Compound & Case & Theory & Remark & Result \\
\hline
parallel bilayer of WSi2N4 on MoSi2N4 in AbBcBbA BcCaCcB stacking & sites lettered from the bottom, anions in capitals, strained to a common lattice & optB86b-vdW & not checked against measurements; sensitive to the choice of valence shells & interlayer spacing between the facing atomic planes 2.988 Å \\
α-In₂Se₃ homobilayer in the AbBcA BaCcB configuration with both tetrahedrally coordinated sides at the outer surfaces & under a vertical pressure of 1 GPa, sites lettered from the bottom, anions in capitals & optB86b-vdW & not checked against measurements; a layer's own planes slip at some shifts, so it may keep its form only by symmetry; sensitive to the choice of valence shells & interlayer spacing between the facing atomic planes 2.768 Å \\
antiparallel SnS₂ homobilayer with the stacking sequence AbC AcB & at -2% biaxial strain, sites lettered from the bottom, anions in capitals & DFT (LDA) & not checked against measurements & interlayer spacing between the facing atomic planes 2.832 Å; electrostatic potential step (vacuum above minus below) 13.8 mV; interlayer shear mode of rigid layers 21.3 cm-1; interlayer breathing mode of rigid layers 33.4 cm-1; mean electrostatic potential at the upper layer's atoms minus the lower's 15.7 mV \\
parallel bilayer of CdI2-type PbCl2 on InSe in AbbA BcA stacking & sites lettered from the bottom, anions in capitals, strained to a common lattice & DFT (LDA) & not checked against measurements & interlayer spacing between the facing atomic planes 2.823 Å; electrostatic potential step (vacuum above minus below) 97.4 mV; interlayer shear mode of rigid layers 13.8 cm-1; interlayer breathing mode of rigid layers 25.9 cm-1 \\
bilayer of WSSe (S-W-Se from the bottom) on MoSSe (Se-Mo-S from the bottom) in AbA BcB stacking & sites lettered from the bottom, anions in capitals, strained to a common lattice & r2SCAN+rVV10 & not checked against measurements & interlayer spacing between the facing atomic planes 3.089 Å; electrostatic potential step (vacuum above minus below) -52.8 mV; interlayer shear mode of rigid layers 17.1 cm-1; interlayer breathing mode of rigid layers 29.6 cm-1; electron transfer from the lower layer to the upper 0.93 ×10¹² cm⁻² \\
bilayer of α-In2Se3-type In2S3 (fourfold side down) in AbBcA BcCaB stacking & sites lettered from the bottom, anions in capitals & rev-vdW-DF2 & not checked against measurements; rough, as the gap is nearly or fully closed; a layer's own planes slip at some shifts, so it may keep its form only by symmetry; sensitive to the choice of valence shells & interlayer spacing between the facing atomic planes 2.873 Å \\
parallel bilayer of CdI2-type ZnCl2 on H-MoTe2 in AbA BcA stacking & sites lettered from the bottom, anions in capitals, strained to a common lattice & rev-vdW-DF2 & not checked against measurements; sensitive to the choice of valence shells & interlayer spacing between the facing atomic planes 3.350 Å \\
parallel bilayer of H-WTe2 on H-MoTe2 in AbA BcB stacking & sites lettered from the bottom, anions in capitals, strained to a common lattice & rev-vdW-DF2 & not checked against measurements; sensitive to the choice of valence shells & interlayer spacing between the facing atomic planes 3.457 Å \\
antiparallel HfS₂ homobilayer with the stacking sequence AbC AcB & under a vertical pressure of 4 GPa, sites lettered from the bottom, anions in capitals & r2SCAN+rVV10 & not checked against measurements & interlayer spacing between the facing atomic planes 2.724 Å; electrostatic potential step (vacuum above minus below) 28.4 mV; interlayer shear mode of rigid layers 22.2 cm-1; interlayer breathing mode of rigid layers 52.1 cm-1; mean electrostatic potential at the upper layer's atoms minus the lower's 16.7 mV; electron transfer from the lower layer to the upper -0.68 ×10¹² cm⁻² \\
H-stacked WS₂-on-MoS₂ bilayer in AbA BaB registry & sites lettered from the bottom, anions in capitals, strained to a common lattice & r2SCAN+rVV10 & not checked against measurements & interlayer spacing between the facing atomic planes 3.130 Å; electrostatic potential step (vacuum above minus below) 30.9 mV; interlayer shear mode of rigid layers 19.3 cm-1; interlayer breathing mode of rigid layers 34.2 cm-1; electron transfer from the lower layer to the upper -0.92 ×10¹² cm⁻² \\
antiparallel PtSe₂ homobilayer with the stacking sequence AbC AcB & sites lettered from the bottom, anions in capitals & rev-vdW-DF2 & not checked against measurements; sensitive to the choice of valence shells & interlayer spacing between the facing atomic planes 2.807 Å \\
antiparallel bilayer of boron phosphide on WS2 in AbA Ba stacking & sites lettered from the bottom, anions in capitals, strained to a common lattice & DFT (LDA) & not checked against measurements & interlayer spacing between the facing atomic planes 3.401 Å; electrostatic potential step (vacuum above minus below) 101.7 mV; interlayer shear mode of rigid layers 11.6 cm-1; interlayer breathing mode of rigid layers 50.0 cm-1 \\
bilayer of H-WSTe (S-W-Te from the bottom) on MoSe2 in AbA BcB stacking & sites lettered from the bottom, anions in capitals, strained to a common lattice & r2SCAN+rVV10 & not checked against measurements & interlayer spacing between the facing atomic planes 3.120 Å; electrostatic potential step (vacuum above minus below) 1369.7 mV; interlayer shear mode of rigid layers 16.5 cm-1; interlayer breathing mode of rigid layers 27.6 cm-1; electron transfer from the lower layer to the upper 3.47 ×10¹² cm⁻² \\
single-layer ZrS₂ stacked on single-layer GaSe in the parallel AbbA BcA arrangement & sites lettered from the bottom, anions in capitals, strained to a common lattice & rev-vdW-DF2 & not checked against measurements; sensitive to the choice of valence shells & interlayer spacing between the facing atomic planes 3.072 Å \\
R-type MoSe₂ homobilayer with AbA BcB stacking & at -1% biaxial strain, sites lettered from the bottom, anions in capitals & r2SCAN+rVV10 & not checked against measurements & interlayer spacing between the facing atomic planes 3.270 Å; electrostatic potential step (vacuum above minus below) -45.6 mV; interlayer shear mode of rigid layers 16.2 cm-1; interlayer breathing mode of rigid layers 28.6 cm-1; splitting of the top two valence bands at K 49 meV; mean electrostatic potential at the upper layer's atoms minus the lower's -43.5 mV \\
bilayer of GaSe-type Ga2SSe (Se-Ga-Ga-S from the bottom) on H-MoTe2 in AbA BccB stacking & sites lettered from the bottom, anions in capitals, strained to a common lattice & rev-vdW-DF2 & not checked against measurements; sensitive to the choice of valence shells & interlayer spacing between the facing atomic planes 3.323 Å \\